First-principles data

At the DFT (LDA) level, ordered SnSe₀.₂₅S₀.₇₅ (No. 6) (remark: doubtful: it includes the strain energy of another functional's geometry) shows a ΔE relative to the Cm ordered structure (50% unlike pairs) of -2.679 meV atom⁻¹.
According to DFT (r2SCAN), Ag₂HgGeSeTe₃ (No. 40) has a ΔE relative to the Cm ordered structure (50% unlike pairs) of 6.503 meV atom⁻¹.
According to HSE06+D3(BJ), ordered SnS₀.₅Se₁.₅ (No. 12) (C2/m site ordering, fraction of unlike pairs = 46%) (remark: doubtful: it includes the strain energy of another functional's geometry) has a ΔE relative to the Cm ordered structure (50% unlike pairs) of 0.598 meV atom⁻¹.
At the SCAN level, BaMg2AsBi (Cm) (Cm order with 61% unlike pairs) (remark: doubtful: it includes the strain energy of another functional's geometry) shows a ΔE relative to the Cm ordered structure (50% unlike pairs) of -10.85 meV atom⁻¹.
According to SCAN, Li₃AsSSe₃ (No. 38) (Cm site ordering, fraction of unlike pairs = 42%) (remark: doubtful: it includes the strain energy of another functional's geometry) has a ΔE relative to the Cm ordered structure (50% unlike pairs) of 164.0 meV atom⁻¹.
At the DFT-PBEsol level, Si₂GeC₃ (No. 8) (Cm site ordering, fraction of unlike pairs = 36%) shows a ΔE relative to the Cm ordered structure (50% unlike pairs) of 5.085 meV atom⁻¹.
At the BEEF-vdW level, Cu2ZnGeTe3Se (Amm2) (Cm order with 42% unlike pairs) (remark: doubtful: it includes the strain energy of another functional's geometry) shows a ΔE relative to the Cm ordered structure (50% unlike pairs) of 6.728 meV atom⁻¹.